γ-tungsten trioxide, -3% uniaxial strain along [100], other dimensions held
functional: r²SCAN
remark: without LO-TO splitting
ω$_{max}$(Γ): 1073 cm-1

orthorhombic Hg$_{4}$S$_{3}$Te (space group Amm2)
functional: Stillinger-Weber (force field)
remark: without LO-TO splitting
ω$_{max}$(Γ): 340 cm-1

cubic Cd$_{3}$MgS$_{4}$ (space group P$\bar{4}$3m)
functional: PET-OMAD-S (machine-learned potential)
remark: without LO-TO splitting
ω$_{max}$(Γ): 329 cm-1

tetragonal AlGa$_{2}$HgBa (space group I$\bar{4}$m2), on the lattice of BaZnGa2Al
functional: HSE06
remark: without LO-TO splitting
ω$_{max}$(Γ): 244 cm-1

inverse perovskite InTi$_{3}$N, +1% biaxial strain in the (001) plane
functional: LDA
remark: without LO-TO splitting
ω$_{max}$(Γ): 648 cm-1

cubic ZnPdRhLi (space group F$\bar{4}$3m)
functional: WC
remark: without LO-TO splitting
ω$_{max}$(Γ): 448 cm-1

rhombohedral Mo$_{4}$Nb (space group R$\bar{3}$m), on the lattice of VMo4
functional: HSE06
remark: without LO-TO splitting
ω$_{max}$(Γ): 283 cm-1

CuAu-ordered CuAlSe2 (space group P-4m2), +1.6% uniaxial strain along [110]
functional: vdW-DF-cx
remark: doubtful: differences from other cells or methods may come from unequal k-meshes, smearings or other settings; without LO-TO splitting
ω$_{max}$(Γ): 370 cm-1

orthorhombic Mn$_{3}$Si$_{2}$Al (space group Cmmm), on the lattice of Mn3Ga2Al
functional: r²SCAN
remark: without LO-TO splitting
ω$_{max}$(Γ): 321 cm-1

YInCu (space group I4mm)
functional: PBEsol
remark: without LO-TO splitting
ω$_{max}$(Γ): 159 cm-1

monoclinic CdSnPb$_{2}$Se$_{4}$ (space group Pm), on the lattice of Pb2SnZnSe4
functional: r²SCAN
remark: without LO-TO splitting
ω$_{max}$(Γ): 198 cm-1

cubic Ag$_{3}$HfS$_{4}$ (space group P$\bar{4}$3m)
functional: r²SCAN
remark: without LO-TO splitting
ω$_{max}$(Γ): 369 cm-1